DFT results

r²SCAN run on tetragonal HfCo2Si2 in I4/mmm, Cu-on-Co substitution, sublattice concentration 1/10 finished: near-Fermi-level density of states (DOS, window half-width ≈ 0.4 eV) = 0.519 states/eV per atom
r²SCAN run on trigonal Sn2Zn2CaSr in P3m1 finished: near-Fermi-level density of states (DOS, window half-width ≈ 0.4 eV) = 0.125 states/eV per atom
r2SCAN+D3(BJ) run on trigonal ZrHf2S4Te2 in P3m1, neutral Hf on the Zr site, simulation box of 36 atoms finished: near-Fermi-level density of states (DOS, window half-width ≈ 0.4 eV) = 0.202 states/eV per atom
GGA-PBEsol run on cubic Pt7Sc in Fm-3m finished: near-Fermi-level density of states (DOS, window half-width ≈ 0.4 eV) = 0.940 states/eV per atom
GGA-PBEsol run on AuCu in Pmma finished: near-Fermi-level density of states (DOS, window half-width ≈ 0.4 eV) = 0.283 states/eV per atom
HSE06 run on cubic Zr3HfCN3 in Pm-3m, neutral vacant N site, simulation box of 32 atoms finished: near-Fermi-level density of states (DOS, window half-width ≈ 0.4 eV) = 0.261 states/eV per atom
r²SCAN run on tetragonal Ru5Ti4Si in P4/mmm finished: near-Fermi-level density of states (DOS, window half-width ≈ 0.4 eV) = 0.211 states/eV per atom
HSE06+D3(BJ) run on trigonal Pt3TeS2Se3 in P3m1, neutral interstitial Se, simulation box of 36 atoms finished: near-Fermi-level density of states (DOS, window half-width ≈ 0.4 eV) = 0.137 states/eV per atom